Calculated properties

hydroxylated α-cristobalite SiO2(101) (single silanols, 4.9 OH/nm²), band of the Si-O stretch of O bonded to Hf and Si (mixed with the Hf-O stretch of O bonded to Hf and Si; one mode per cell) at the reacting site after the step O-HfCl3* + O → O-HfOCl2* + Cl (earlier: HfCl4 binds at O-H and loses Cl as HCl), cell area 1.6 nm² by rev-vdW-DF2 (remark: such values missed their lab check in r2SCAN+rVV10; the product may have lower forms) → harmonic wavenumber 980 cm-1
(001) facet of monoclinic HfO2 hydroxylated to 7.6 bridging OH sites per nm², band of the skeletal bend at Si bonded to three C and O (mixed with the rock of CH3 bonded to Si; one mode per cell) at the reacting site after the step O-H* + SiMe3(NMe2) → O-SiMe3* + HNMe2, cell area 1.1 nm² by r2SCAN+rVV10 (remark: such values missed their lab check in r2SCAN+rVV10; the product may have lower forms; less sure, as it couples to atoms that were held) → harmonic wavenumber 312 cm-1, harmonic wavenumber with D in place of H 282 cm-1
Ru(0001) with a (2×2) O adlayer at quarter-monolayer coverage in hcp hollows, band of the C-C stretch of CH3 bonded to C (2 modes per cell) at the reacting site after the step ZnEt2 → ZnEt* + Et*, cell area 1.0 nm² by PBEsol (remark: such values missed their lab check in r2SCAN+rVV10; the product may have lower forms) → harmonic wavenumber (intensity-weighted mean) 1014 cm-1
otherwise hydrogen-covered silicon (110) face, band of the Si-H stretch of SiH bonded to three Si (2 modes per cell) beside the reacting site before the step SiH2Cl2(g) → SiH2Cl* + Cl* (at two bonded surface atoms (bare Ge and bare Ge)), cell area 1.3 nm² by r2SCAN+rVV10 → harmonic wavenumber (intensity-weighted mean) 2141 cm-1, anharmonic wavenumber (Morse estimate) 2061 cm-1, harmonic wavenumber with D in place of H 1540 cm-1
pristine Ir(111) slab, band of the antisymmetric C-H stretch of CH3 bonded to N (the 2nd highest in wavenumber of 3 such; 8 modes per cell) at the reacting site after the step Hf(NMe2)4 → Hf(NMe2)3* + NMe2*, cell area 1.0 nm² by rev-vdW-DF2 (remark: such values missed their lab check in r2SCAN+rVV10; the product may have lower forms) → harmonic wavenumber (intensity-weighted mean) 2929 cm-1
pristine Mo(110) slab, band of the bend of SiH bonded to three Mo (the higher in wavenumber of 2 such; one mode per cell) at the reacting site after the step SiH3(NiPr2) → SiH3* + NiPr2*, cell area 1.1 nm² by r2SCAN+rVV10 (remark: such values missed their lab check in r2SCAN+rVV10; the product may have lower forms) → harmonic wavenumber 661 cm-1, harmonic wavenumber with D in place of H 486 cm-1
amorphous InGaZnO4 with a surface OH density of 6.9 nm⁻², band of the bend of OH bonded to two Zn (mixed with the W-F stretch of F bonded to W; the lower in wavenumber of 2 such; one mode per cell) at the reacting site before the step O-H* + O-WF5* → (O)2WF4* + HF (earlier: WF6 binds at O-H and loses F as HF), cell area 1.2 nm² by rev-vdW-DF2 (remark: such values missed their lab check in r2SCAN+rVV10; one small patch, and a learned potential made the glass) → harmonic wavenumber 633 cm-1
β-phase Si3N4 (10-10) surface with areal densities of 4.5 NH2/nm² and 4.5 NH/nm², band of the antisymmetric C-H stretch of CH3 bonded to N (the 2nd highest in wavenumber of 3 such; 4 modes per cell) at the reacting site after the step N-H* + Hf(NMe2)4 → N-Hf(NMe2)3* + HNMe2, cell area 1.3 nm² by PBEsol (remark: such values missed their lab check in r2SCAN+rVV10; the product may have lower forms) → harmonic wavenumber (intensity-weighted mean) 2876 cm-1
otherwise hydrogen-covered germanium (110) face, band of the bend of GeH bonded to three Ge (2 modes per cell) beside the reacting site before the step GeH4(g) → GeH3* + H* (at two bonded surface atoms (bare Ge and bare Ge)), cell area 1.4 nm² by PBEsol → harmonic wavenumber (intensity-weighted mean) 546 cm-1
wurtzite GaN (P63mc), Mg on Ga's site next to interstitial Be, charge +1, Cs symmetry, local vibrational mode: the 2nd highest of 8 by PBEsol at r2SCAN's lattice → harmonic wavenumber 796 cm-1
H-covered Al0.25Ga0.75N(0001), loss peak (mostly the Ga-H stretch of GaH bonded to three N) in the infrared difference spectrum (after less before, reacting groups only, field normal to the surface, 20 cm-1 line width) of the step H* + H* → H2(g) (at two neighbouring top atoms (Ga-H and Ga-H); with H on three top atoms in four), cell area 1.0 nm² by r2SCAN+rVV10 (remark: the product may have lower forms) → harmonic wavenumber 2011 cm-1
hydroxylated bixbyite Y2O3(111), with 3.1 bridging OH per nm², band of the bend of OH bonded to three Y (the higher in wavenumber of 2 such; one mode per cell) at the reacting site before the step O-H* + SiMe3(NMe2) → O-SiMe3* + HNMe2, 1.9 nm² cell by rev-vdW-DF2 (remark: such values missed their lab check in r2SCAN+rVV10) → harmonic wavenumber 569 cm-1